With HSE06, we obtain for a neutral Ag-on-Sc antisite (AgSc) in tetragonal ScAg$_2$Zn in #99 (32-site supercell) a DOS near E$_F$ (about ±0.4 eV) of 0.414 states/eV per atom. Calculations on the (001) surface of monoclinic Ti$_2$TaW$_2$Mo$_4$ in #12 (film 20.1 angstroms in thickness) with r2SCAN+SOC yield an electron work function of 4.59 eV. With HSE06, we obtain for triclinic Mg$_2$Zn$_4$S$_5$Se in #1 a ρ of 3.559 g/cm^3, an avg. NN distance r$_{NN}$ of 2.374 Å, an a-axis lattice constant of 6.796 Å, a cell length b of 6.810 Å, a length of lattice vector c of 7.497 Å and an average distance from Zn to its 4 nearest neighbors of 2.377 Å. With PET-OMAD-S (machine-learned potential), we obtain for a neutral Sb vacancy in Y5Au2Sb in I4/mcm (32-atom cell, from the pure elements) a formation energy E$_f$ of 3.75 eV. Calculations on CoPtCu2 in I4/mmm with PET-OMat-S (machine-learned potential) (remark: without LO-TO splitting) yield a maximum zone-center phonon frequency (no LO-TO splitting) of 235 cm-1. Calculations on tetragonal BaSc$_2$As$_2$ in #139 with PBEsol yield a formation energy from the elements of -1.09 eV/atom. Calculations on a sheet of SiAsS with HSE12s yield a CBM depth below vacuum of 3.62 eV. Calculations on monoclinic CuPS$_3$ in #12 with r2SCAN yield a formation energy from the elements of -0.27 eV/atom. Calculations on the (11-20) surface of hexagonal SrAl$_2$As$_2$ in #194 (film 6.0 angstroms in thickness) with LDA (remark: doubtful: it includes the strain energy of another functional's geometry) yield a surface energy σ of 0.92 J/m². With r2SCAN, we obtain for substitutional Zr on the Ti site (ZrTi) (13-fold site) in tetragonal Ti$_4$In$_2$C in #141 (substitution level 1/16) a DOS near E$_F$ (about ±0.4 eV) of 0.722 states/eV per atom. Calculations on TiMnRh2 in P4/mmm with r2SCAN yield a DOS near E$_F$ (about ±0.4 eV) of 0.294 states/eV per atom, an electron spin polarization in an energy window around E$_F$ of 8.94 % and a largest single-site spin moment (m$_{max}$) of 4.139 Bohr magnetons. With HSE06, we obtain for a neutral Zr vacancy (site 1 of 2) in Zr2TiMo3N6 in P312 (36-atom cell, from the pure elements) (remark: doubtful: it includes the strain energy of another functional's geometry) a formation energy E$_f$ of 3.41 eV. Calculations on trigonal BiSF in #156 with r2SCAN+D3(BJ) yield an a-axis lattice constant of 4.009 Å, a ρ of 7.160 g/cm^3 and an avg. NN distance r$_{NN}$ of 2.531 Å. With WC, we obtain for the neutral S vacancy (VS) (next to 4 Cd) in trigonal ordered Cd$_{0.875}$Hg$_{0.125}$S$_{0.25}$Se$_{0.75}$ in #156 (32-atom supercell, elemental reference states) (remark: doubtful: it includes the strain energy of another functional's geometry) a formation energy E$_f$ of 3.20 eV. Calculations on substitutional Br on the S site ($\mathrm{Br_{S}}$) (site 2 of 4) in monoclinic RbVP$_2$S$_7$ in #5 (substitution level 1/28) with r2SCAN yield a total spin moment per cell of 9 Bohr magnetons and a largest single-site spin moment (m$_{max}$) of 2.221 Bohr magnetons. Calculations on the neutral In vacancy (VIn) (site 1 of 2) in monoclinic Y$_3$Sc$_2$In$_3$N$_8$ in #12 (32-atom supercell, elemental reference states) with PET-OMat-S (machine-learned potential) yield a formation energy E$_f$ of 4.48 eV. With HSEsol, we obtain for the (100) surface of Np2Ni2In in P4/mbm (3.5 Å film) (remark: not the ground state) a theoretical E$_{gap}$ of 0.00 eV. With r2SCAN, we obtain for the (0001) surface of Ag3Zn3In in P63/m (4.6 Å film) an electron work function of 4.29 eV. With PBEsol+U, we obtain for the Ni_Cu defect (site 2 of 2) in kesterite CZGeS (25% Ni doping) a total spin moment per cell of 1 Bohr magnetons and a largest single-site spin moment (m$_{max}$) of 0.946 Bohr magnetons. With HSE06, we obtain for monoclinic CaPd$_2$P$_2$ in #10 a DOS near E$_F$ (about ±0.4 eV) of 0.255 states/eV per atom. Calculations on the (11-20) surface of rhombohedral Mg$_2$Pd$_4$AuBi in #166 (film 4.5 angstroms in thickness) with r2SCAN yield an avg. NN distance r$_{NN}$ of 2.658 Å, a slab thickness d between the centres of the outermost atoms of 2.990 Å and a shortest nearest-neighbor distance of 2.600 Å. With LDA, we obtain for the (110) surface of monoclinic Mg$_2$Nb$_2$O$_7$ in #12 (film 5.2 angstroms in thickness) (remark: doubtful: it includes the strain energy of another functional's geometry) a surface energy σ of 1.16 J/m². With SCAN, we obtain for K2CdGeSeS3 in #8 (remark: doubtful) a hole effective mass (harmonic mean over directions) of 0.893 m_e. With r2SCAN, we obtain for the (110) surface of tetragonal TaNbMoMn in #99 (film 8.8 angstroms in thickness) (remark: doubtful: the cells may be in different spin or electronic states, so their differences needn't come from the stated change) an avg. NN distance r$_{NN}$ of 2.592 Å, a slab thickness d between the centres of the outermost atoms of 6.716 Å and a shortest nearest-neighbor distance of 2.473 Å.